Computed values

formula & symmetry & method & reflectance (λ = 450 nm) [%] & reflectance (λ = 550 nm) [%] & reflectance (λ = 633 nm) [%] & reflectance (λ = 650 nm) [%] \\
\hline
MgRuSb & Pnma & DFT (r2SCAN) & 50 & 47 & 45 & 45 \\
Ga$_{9}$Ni$_{2}$Sr$_{3}$ & Immm & DFT (r2SCAN) & 51 & 56 & 54 & 54 \\